Computed values

## Ba2PdAu (space group P4/mmm)
r2SCAN results
Pd NQCC (absolute value): 6.36 MHz
highest Pd NQR frequency: 1.91 MHz

## Lu2CuPo2O6(SO4)2 (space group P-1)
r2SCAN+U results
Cu NQCC (absolute value): 77.3 MHz
highest Cu NQR frequency: 38.7 MHz
electric field gradient (EFG) Vzz at polonium nuclei: -78.2 ×10²¹ V/m²
(Vxx − Vyy)/Vzz at the Po site: 0.25
electric field gradient (EFG) Vzz at sulfur nuclei: -1.17 ×10²¹ V/m²
(Vxx − Vyy)/Vzz at the S site: 0.22

## Ge2VO6 (space group C2/c)
r2SCAN+U results
V NQCC (absolute value): 9.86 MHz
highest V NQR frequency: 2.06 MHz

## Hf6Ge2B (space group P-62m)
r2SCAN results
B NQCC (absolute value): 0.976 MHz
highest B NQR frequency: 0.488 MHz

## RbCuZrTe3 (space group P2_1/m)
r2SCAN+rVV10 results
Cu NQCC (absolute value): 10.1 MHz
highest Cu NQR frequency: 5.07 MHz
electric field gradient (EFG) Vzz at zirconium nuclei: -3.45 ×10²¹ V/m²
(Vxx − Vyy)/Vzz at the Zr site: 0.02
Zr NQCC (absolute value): 14.7 MHz
highest Zr NQR frequency: 4.40 MHz

## ZnNiMnTe3 (space group P2_1/m)
r2SCAN+rVV10 results
Ni NQCC (absolute value): 5.24 MHz
highest Ni NQR frequency: 2.94 MHz
electric field gradient (EFG) Vzz at manganese nuclei: 0.75 ×10²¹ V/m²
(Vxx − Vyy)/Vzz at the Mn site: 0.52
Mn NQCC (absolute value): 6.00 MHz
highest Mn NQR frequency: 1.72 MHz

## ScVPt2Sn2 (space group Pmn21)
r2SCAN results
V NQCC (absolute value): 1.34 MHz
highest V NQR frequency: 0.264 MHz

## CoTiSe4 (space group P2/m)
r2SCAN+rVV10 results
Ti NQCC (absolute value): 19.5 MHz
highest Ti NQR frequency: 4.18 MHz

## Hf4CoGa (space group I422)
r2SCAN results
Co NQCC (absolute value): 22.9 MHz
highest Co NQR frequency: 4.90 MHz
electric field gradient (EFG) Vzz at gallium nuclei: 5.10 ×10²¹ V/m²
(Vxx − Vyy)/Vzz at the Ga site: 0.00
Ga NQCC (absolute value): 21.1 MHz
highest Ga NQR frequency: 10.5 MHz

## CaNi2In5 (space group Immm)
r2SCAN results
Ni NQCC (absolute value): 2.52 MHz
highest Ni NQR frequency: 1.33 MHz

## Cs2BeCrS4 (space group Fddd)
r2SCAN+rVV10 results
Be NQCC (absolute value): 0.058 MHz
highest Be NQR frequency: 0.030 MHz
electric field gradient (EFG) Vzz at chromium nuclei: -1.98 ×10²¹ V/m²
(Vxx − Vyy)/Vzz at the Cr site: 0.01
Cr NQCC (absolute value): 7.17 MHz
highest Cr NQR frequency: 3.58 MHz

## Y8InAl2 (space group Immm)
r2SCAN results
Al NQCC (absolute value): 5.64 MHz
highest Al NQR frequency: 1.52 MHz